DFT results

chalcopyrite BeGeAs2 (111) surface | r2SCAN+rVV10 (remark: may be polar) | specific surface energy 1.19 J m-2
La8Sc7IrO24 (P-1), (02-3) surface | r2SCAN | specific surface energy 1.31 J m-2
rhombohedral NaAcS2 (0001) surface (R-3m, No. 166) | r2SCAN (remark: may be polar) | specific surface energy 1.10 J m-2
orthorhombic K2GeAs2 (010) surface (Ibam, No. 72) | r2SCAN | specific surface energy 0.20 J m-2
rhombohedral Ca2Al7 (0001) surface (R-3m, No. 166) | r2SCAN | specific surface energy 0.85 J m-2
β-niobium subnitride (10-10) surface | PBEsol | specific surface energy 3.05 J m-2
cubic Ni3Al15Ge4 (110) surface (Im-3m, No. 229), nonmagnetic calculation | r2SCAN | specific surface energy 1.26 J m-2
TmAuAl2 (Cmcm), (021) surface | r2SCAN | specific surface energy 1.37 J m-2
Sc5Ge3N (P63/mcm), (10-11) surface | r2SCAN | specific surface energy 1.52 J m-2
Zn2SiS4 (I-4), (110) surface | r2SCAN+rVV10 | specific surface energy 0.94 J m-2
trigonal MnFeGe (0001) surface (P-3m1, No. 164) | r2SCAN | specific surface energy 1.18 J m-2
tetragonal Pb3Ge (210) surface (P-4m2, No. 115) | r2SCAN+rVV10 (remark: perhaps lowered by a distortion) | specific surface energy 0.37 J m-2
D03 Ta3W (331) surface | r2SCAN | specific surface energy 3.02 J m-2
cubic Pd6Ag2S (311) surface (Fm-3m, No. 225) | r2SCAN | specific surface energy 1.32 J m-2
orthorhombic AgZnGaTe3 (031) surface (C222_1, No. 20) | r2SCAN+rVV10 | specific surface energy 0.45 J m-2
orthorhombic Y4O4S3 (101) surface (Amm2, No. 38) | r2SCAN (remark: may be polar) | specific surface energy 0.98 J m-2
orthorhombic nickel aluminum oxide (001) surface (Imma, No. 74) | r2SCAN (remark: may be polar) | specific surface energy 1.93 J m-2
tetragonal Ba3In2O6 (001) surface (I4/mmm, No. 139) | r2SCAN | specific surface energy 0.67 J m-2
Mg4Nb2O9 (P-3c1), (10-11) surface | r2SCAN | specific surface energy 1.34 J m-2
monoclinic YZrO3 (11-1) surface (C2, No. 5) | r2SCAN (remark: may be polar) | specific surface energy 1.17 J m-2
tetragonal bismuth copper oxytelluride (100) surface (P4/nmm, No. 129) | r2SCAN | specific surface energy 0.36 J m-2
CrP2O7 (P21), (12-1) surface | r2SCAN+U+rVV10 (remark: may be polar) | specific surface energy 0.96 J m-2
AgMg2AlS4 (Pmn21), (120) surface | r2SCAN+rVV10 | specific surface energy 0.67 J m-2
hexagonal SrGa5 (11-22) surface (P6/mmm, No. 191) | r2SCAN+rVV10 | specific surface energy 0.70 J m-2